rev-vdW-DF2 gives PbSnO₃ [R3̄c, #167] an onset energy of strong light absorption (abs. coeff. 10/μm) of 3.077 eV, a reflectance (589 nm) of 22.67 %, a real part of the complex refractive index at 589 nm of 2.818, an Im(ñ) at 589 nm of 0.006, a real part of the complex refractive index at 193 nm of 1.959 and an Im(ñ) at 193 nm of 1.856.
mBEEF gives Hf2ZrSnO8 [P-42m] an onset energy of strong light absorption (abs. coeff. 10/μm) of 4.584 eV, a reflectance (589 nm) of 14.22 %, a real part of the complex refractive index at 589 nm of 2.211, an Im(ñ) at 589 nm of 0.000, a real part of the complex refractive index at 193 nm of 2.666 and an Im(ñ) at 193 nm of 0.711.
DFT (PBEsol) predicts that HfTiSi₂C₄ [P3m1, #156] has an onset energy of strong light absorption (abs. coeff. 10/μm) of 1.097 eV, a reflectance (589 nm) of 34.34 %, a real part of the complex refractive index at 589 nm of 3.559, an Im(ñ) at 589 nm of 0.947, a real part of the complex refractive index at 193 nm of 2.341 and an Im(ñ) at 193 nm of 2.431.
When unstrained Bi4Ge3O12 (I-43d) is measured, the refractive index is 2.15 (298 K). r2SCAN+D3(BJ) gives Bi₄Ge₃O₁₂ [I4/mmm, #139] (+4.5% [110] uniaxial strain, lateral dimensions fixed) an onset energy of strong light absorption (abs. coeff. 10/μm) of 4.000 eV, a reflectance (589 nm) of 19.03 %, a real part of the complex refractive index at 589 nm of 2.548, an Im(ñ) at 589 nm of 0.000, a real part of the complex refractive index at 193 nm of 2.507 and an Im(ñ) at 193 nm of 1.540.